Crystal; System; Theory; Remark; Result
gaseous CoCp(SMe2); name: (cyclopentadienyl)(dimethyl sulfide)cobalt; G0W0@ωB97X-D3(BJ)//ωB97X-D3(BJ); not checked against measurements; "ionisation energy of occupied level 25, counted from the highest, degenerate levels grouped 21.6 eV; ionisation energy of occupied level 26, counted from the highest, degenerate levels grouped 23.3 eV; ionisation energy of occupied level 27, counted from the highest, degenerate levels grouped 25.7 eV; ionisation energy of occupied level 28, counted from the highest, degenerate levels grouped 26.1 eV"
gaseous BMe2(acac); name: (acetylacetonato)dimethylborane; G0W0@ωB97X-D3(BJ)//ωB97X-D3(BJ); not checked against measurements; ionisation energy of occupied level 25, counted from the highest, degenerate levels grouped 32.9 eV
gaseous TaCl5(thf); name: pentachloro(tetrahydrofuran)tantalum; G0W0@ωB97X-D3(BJ)//ωB97X-D3(BJ); not checked against measurements; "ionisation energy of occupied level 25, counted from the highest, degenerate levels grouped 25.3 eV; ionisation energy of occupied level 26, counted from the highest, degenerate levels grouped 26.0 eV; ionisation energy of occupied level 27, counted from the highest, degenerate levels grouped 33.2 eV"
gaseous CoCl2(NHMe2); name: dichloro(dimethylamine)cobalt; G0W0@ωB97X-D3(BJ)//ωB97X-D3(BJ); not checked against measurements; "ionisation energy of occupied level 25, counted from the highest, degenerate levels grouped 18.4 eV; ionisation energy of occupied level 26, counted from the highest, degenerate levels grouped 22.5 eV; ionisation energy of occupied level 27, counted from the highest, degenerate levels grouped 23.7 eV; ionisation energy of occupied level 28, counted from the highest, degenerate levels grouped 24.3 eV; ionisation energy of occupied level 29, counted from the highest, degenerate levels grouped 30.0 eV"
gaseous TaCl4(NiPr2); name: tetrachloro(diisopropylamido)tantalum; G0W0@ωB97X-D3(BJ)//ωB97X-D3(BJ); not checked against measurements; "ionisation energy of occupied level 25, counted from the highest, degenerate levels grouped 23.0 eV; ionisation energy of occupied level 26, counted from the highest, degenerate levels grouped 23.9 eV; ionisation energy of occupied level 27, counted from the highest, degenerate levels grouped 23.9 eV; ionisation energy of occupied level 28, counted from the highest, degenerate levels grouped 24.4 eV; ionisation energy of occupied level 29, counted from the highest, degenerate levels grouped 24.9 eV; ionisation energy of occupied level 30, counted from the highest, degenerate levels grouped 25.8 eV"
gaseous MnCp(CO)(NCMe); name: (acetonitrile)(carbonyl)(cyclopentadienyl)manganese; G0W0@ωB97X-D3(BJ)//ωB97X-D3(BJ); "not checked against measurements; a ground state's spin is unsure"; ionisation energy of occupied level 25, counted from the highest, degenerate levels grouped 32.3 eV
gaseous Mo(Me-amd); name: (N,N'-dimethylacetamidinato)molybdenum; G0W0@ωB97X-D3(BJ)//ωB97X-D3(BJ); not checked against measurements; "ionisation energy of occupied level 25, counted from the highest, degenerate levels grouped 26.4 eV; ionisation energy of occupied level 26, counted from the highest, degenerate levels grouped 28.8 eV"